According to r2SCAN, orthorhombic LaNiNH [Pmmm] has a lowest optical phonon frequency ω_opt(Γ) of -34 1/cm and a highest Γ-point phonon frequency without LO–TO splitting of 1154 1/cm.
At the r2SCAN+rVV10 level, rhombohedral NaSbTe2 [R-3m] shows a lowest optical phonon frequency ω_opt(Γ) of 64 1/cm and a highest phonon frequency at Γ with the non-analytical term correction of 183 1/cm.
According to r2SCAN+D4, triclinic ScPS4 [P-1] has a lowest optical phonon frequency ω_opt(Γ) of 96 1/cm and a highest phonon frequency at Γ with the non-analytical term correction of 630 1/cm.
According to r2SCAN+rVV10, Ga4SnS4 [Pa-3] has a lowest optical phonon frequency ω_opt(Γ) of 57 1/cm, a highest phonon frequency at Γ with the non-analytical term correction of 367 1/cm and a polar coupling factor 1/ε(∞) − 1/ε(0) of 0.0423.
At the r2SCAN+rVV10 level, RbSnBr3 [R3c] shows a lowest optical phonon frequency ω_opt(Γ) of 26 1/cm, a highest phonon frequency at Γ with the non-analytical term correction of 177 1/cm and a mean infrared-active phonon frequency of 52 1/cm.
According to r2SCAN+rVV10, triclinic NaNbBr3Cl5 [P1] has a lowest optical phonon frequency ω_opt(Γ) of 30 1/cm and a highest phonon frequency at Γ with the non-analytical term correction of 383 1/cm.
At the r2SCAN+rVV10 level, CsCl-type TlBr [Pm-3m] shows a lowest optical phonon frequency ω_opt(Γ) of 45 1/cm, a highest phonon frequency at Γ with the non-analytical term correction of 114 1/cm and a mean infrared-active phonon frequency of 45 1/cm.
At the r2SCAN+rVV10 level, Rb2KScCl6 [Fm-3m] shows a lowest optical phonon frequency ω_opt(Γ) of -56 1/cm and a highest phonon frequency at Γ with the non-analytical term correction of 367 1/cm.
According to r2SCAN+rVV10, Tl2SnSb2S6 [P-3] has a lowest optical phonon frequency ω_opt(Γ) of 32 1/cm, a highest phonon frequency at Γ with the non-analytical term correction of 364 1/cm and a mean infrared-active phonon frequency of 59 1/cm.
At the r2SCAN+rVV10 level, trigonal LiCaYN2 [P3m1] shows a lowest optical phonon frequency ω_opt(Γ) of 136 1/cm, a highest phonon frequency at Γ with the non-analytical term correction of 623 1/cm and a mean infrared-active phonon frequency of 269 1/cm.
According to r2SCAN+rVV10, LiAlSiSe4 [I222] has a lowest optical phonon frequency ω_opt(Γ) of 59 1/cm, a highest phonon frequency at Γ with the non-analytical term correction of 476 1/cm and a mean infrared-active phonon frequency of 233 1/cm.
At the r2SCAN+rVV10 level, hexagonal NaRaP [P6_3/mmc] shows a lowest optical phonon frequency ω_opt(Γ) of 38 1/cm, a highest phonon frequency at Γ with the non-analytical term correction of 291 1/cm and a mean infrared-active phonon frequency of 40 1/cm.